DFT results

wurtzite CdTe by PBEsol -> lowest ω_opt(Γ) (< 0 if imaginary) 27.02 1/cm, mean κ_lat (T = 300 K) 4.891 W/m-K, in-plane (⊥ c) lattice thermal conductivity at 300 K 4.735 W/m-K, phonon thermal conductivity along the c-axis at 300 K 5.202 W/m-K, isotopically pure lattice thermal conductivity κ_pure at 300 K, averaged over x, y and z 4.965 W/m-K; vs measured: CdTe (F-43m): thermal conductivity = 6.3 W/(m K); CdTe (sphalerite, F-43m): thermal conductivity = 5.85 W/(m K) (300 K); CdTe (zincblende, F-43m): thermal conductivity = 0.0628 W/(cm K) (approximate)
ScAg2InO4 (P-3m1, trigonal) by LDA -> cell volume per atom 13.8 Å^3/atom
MgSc2HfO6 (R-3) by r2SCAN -> a 5.396 Å, c-axis length 14.37 Å, ρ 5.344 g cm⁻³, average nearest-neighbor distance 2.061 Å
rhombohedral graphite (C) (R-3m), +2% uniaxial strain along [11-20] by rVV10 -> lowest ω_opt(Γ) (< 0 if imaginary) 859.3 1/cm
Ca3Mn2O5 (Immm) by PBEsol -> cell volume per atom 12.0 Å^3/atom
LaNi2Ga (R-3m, rhombohedral) by HSE06 -> Debye temperature from elastic constants 269.7 K
CdTa3B8 (P6/mmm) by PBEsol -> formation energy from the elements -0.44 eV/atom
Al3Ni2 (Immm), +1% biaxial strain in the (100) plane by r2SCAN+rVV10 -> density of states within about 0.2 eV of the Fermi energy 0.420 states/eV per atom, energy relative to the unstrained structure 2.129 meV atom⁻¹, average of the two in-plane principal stresses (tension taken as positive) 2.552 GPa
Hf2ZnN (P63/mmc), at 4.5 GPa by PET-OMat-S (machine-learned potential) (remark: without LO-TO splitting) -> ω_max(Γ) 551 1/cm
Ta2Mo2CN (P-3m1, trigonal) by PBEsol -> density of states within about 0.2 eV of the Fermi energy 0.552 states/eV per atom, isotropic shear modulus μ (Hill approximation) 126.3 GPa, Hill-averaged Young's modulus 328.9 GPa, c11 445.6 GPa, c12 165.1 GPa, c13 204.1 GPa
ScMg2 (Cmcm, orthorhombic) by PBEsol (remark: without LO-TO splitting) -> ω_max(Γ) 259 1/cm
HgAu2ZnGa (P3m1, trigonal) by PBEsol -> ρ 12.78 g cm⁻³, average nearest-neighbor distance 2.595 Å, a 4.444 Å, c-axis length 5.542 Å, Hg-site bond length averaged over the 6 nearest neighbours 2.826 Å
WMoRu (P4/nmm, tetragonal) by MS-B86bl (remark: doubtful: it includes the strain energy of another functional's geometry) -> formation energy from the elements 0.12 eV/atom
Ti2Sn3S7Se3 (P3m1) by MACE-MPA-0+D3(BJ) (machine-learned potential) -> cell volume per atom 21.9 Å^3/atom
ordered Sc0.5In0.5N (I4_1/amd, tetragonal) by r2SCAN -> a 4.604 Å, c-axis length 9.136 Å, ρ 6.440 g cm⁻³, average nearest-neighbor distance 2.249 Å
argyrodite Li6PO5Cl by r2SCAN+D4 -> total (electronic + ionic) dielectric constant 22.9